Computed values

Crystal, Case, Theory, Remark, "Indium-bromine distance in the transition-state geometry, for the bond that forms [angstrom]", "Br···Br separation in the transition state, a bond that is broken [angstrom]", Lower limit of the imaginary vibrational frequency at the transition state [1/cm]
bare InP(110), "etch step *InBr + Br2(g) → *InBr-Br + Br (on 1 P), where Br is shared with In (Br2 splitting its Br-Br bond; once the site has reacted with 1 Br2), 1.47 nm² cell", r²SCAN+rVV10, the saddle covers only a later part of the step, 2.99, 3.44, 43